Task: estimate the r2SCAN result for a film of Zr3Cr on a-HfO2 (remark: a learned potential made the glass).
Answer: work function Φ of the detached electrode 3.385 eV and unrelaxed interfacial separation energy per unit area 3.542 J m⁻²